crystal	symmetry	case	functional	result	measured
BaCaF4	R-3m	-	GGA-PBEsol	polycrystalline shear modulus in the Voigt-Reuss-Hill approximation 25.43 GPa; Hill-averaged Young's modulus 68.16 GPa; C11 94.11 GPa; C12 59.16 GPa; C13 54.20 GPa	-
CdSiAs2	P3m1	-	PET-MAD-S 1.6 (machine-learned potential)	polycrystalline shear modulus in the Voigt-Reuss-Hill approximation 22.71 GPa; Hill-averaged Young's modulus 60.30 GPa; C11 82.91 GPa; C12 46.73 GPa; C13 36.78 GPa; C33 123.1 GPa	-
HfSiO	P4/nmm	-	PBE+D3(BJ)	polycrystalline shear modulus in the Voigt-Reuss-Hill approximation 119.4 GPa; Hill-averaged Young's modulus 295.8 GPa; C11 328.2 GPa; C12 116.7 GPa; C13 89.44 GPa; C33 462.3 GPa	-
InBAsSb	Pm	-	PET-MAD-S 1.6 (machine-learned potential)	polycrystalline shear modulus in the Voigt-Reuss-Hill approximation 31.54 GPa; Hill-averaged Young's modulus 82.21 GPa; polycrystalline Poisson's ratio ν (Hill average) 0.303; Vickers hardness HV from an empirical formula 4.763 GPa; polycrystalline longitudinal elastic wave velocity vl 4.368 km/s; polycrystalline transverse sound velocity 2.321 km/s	-
HfZrFe2Al2	P-62m	-	PET-OMat-S (machine-learned potential)	polycrystalline shear modulus in the Voigt-Reuss-Hill approximation 43.79 GPa; Hill-averaged Young's modulus 118.5 GPa; C11 188.7 GPa; C12 103.6 GPa; C13 123.8 GPa; C33 141.7 GPa	-
Al2PN	P-4m2	-	MACE-MPA-0 (machine-learned potential)	polycrystalline shear modulus in the Voigt-Reuss-Hill approximation 52.54 GPa; Hill-averaged Young's modulus 138.5 GPa; C11 180.9 GPa; C12 79.02 GPa; C13 111.4 GPa; C33 178.4 GPa	-
InGa5P6	Cm	-	PET-MAD-S 1.6 (machine-learned potential)	polycrystalline shear modulus in the Voigt-Reuss-Hill approximation 46.22 GPa; Hill-averaged Young's modulus 115.5 GPa	-
GaAl2N3	P3m1	-	PET-MAD-S 1.6 (machine-learned potential)	polycrystalline shear modulus in the Voigt-Reuss-Hill approximation 120.4 GPa; Hill-averaged Young's modulus 299.2 GPa; C11 370.5 GPa; C12 122.1 GPa; C13 96.04 GPa; C33 372.6 GPa	-
W2SSe2Te	Cm	-	MACE-MPA-0+D3(BJ) (machine-learned potential)	polycrystalline shear modulus in the Voigt-Reuss-Hill approximation 35.64 GPa; Hill-averaged Young's modulus 92.05 GPa; polycrystalline Poisson's ratio ν (Hill average) 0.291	-
Hg4Se3Te	P3m1	on the lattice of Cd4Se3Te	r²SCAN	polycrystalline shear modulus in the Voigt-Reuss-Hill approximation 11.91 GPa; Hill-averaged Young's modulus 33.18 GPa; C11 68.17 GPa; C12 47.37 GPa; C13 37.97 GPa; C33 81.55 GPa	-
Zn2Pd3	Fmmm	-	PET-OMAD-S (machine-learned potential)	polycrystalline shear modulus in the Voigt-Reuss-Hill approximation 51.25 GPa; Hill-averaged Young's modulus 139.1 GPa; max. Γ phonon freq. (computed cell) 227.6 cm^-1; polycrystalline Poisson's ratio ν (Hill average) 0.357; polycrystalline longitudinal elastic wave velocity vl 4.623 km/s; polycrystalline transverse sound velocity 2.180 km/s	-
NaCl-type AlAs	-	-	MACE-MPA-0 (machine-learned potential)	polycrystalline shear modulus in the Voigt-Reuss-Hill approximation 38.17 GPa; Hill-averaged Young's modulus 99.13 GPa; total energy per atom referenced to the wurtzite (B4) structure 270.7 meV/atom; polycrystalline Poisson's ratio ν (Hill average) 0.298; polycrystalline longitudinal elastic wave velocity vl 5.369 km/s; polycrystalline transverse sound velocity 2.878 km/s	AlAs (F-43m): shear modulus = 44 GPa, Young's modulus = 116 GPa, longitudinal speed of sound = 5.7 km/s (approximate, derived from GaAs/AlAs superlattice line frequencies with elastic model, along growth axis, Raman folded acoustic phonons); AlAs (zincblende, F-43m): Poisson's ratio = 0.3